First-principles data

Within r²SCAN, a Ti atom occupying a Sc lattice site (TiSc) (site 2 of 3) in Sc5Si6 (P2/m) (1/20 substitution) is found to have a substitutional energy of 0.42 eV. A (110) slab of FrTlCl3 (Fm-3m) (11.7-Å-thick slab) was studied in GGA-PBEsol, where its EA equals 5.17 eV.